crystal, space group, case, method, remark, result
La2Pt4AlGe3, P-4m2, "neutral Pt vacancy (site 3 of 3), 30-atom cell, from the pure elements", r2SCAN, -, defect formation enthalpy ΔH_f 2.94 eV
CCdN₂, No. 122, "(110) surface plane, 6.9 Å thick film", LDA, doubtful: it includes the strain energy of another functional's geometry, surface energy γ 0.33 J/m2
chalcopyrite CuGaS₂, -, "Bi_S center, substitution level 1/16", SevenNet-l3i5 (machine-learned potential), -, substitutional energy 2.40 eV
C₇Hf₂Nb₂Ti₃, No. 166, -, r2SCAN+SOC, -, mean density of states in a window of roughly ±0.4 eV centred on E_F 0.200 states/eV per atom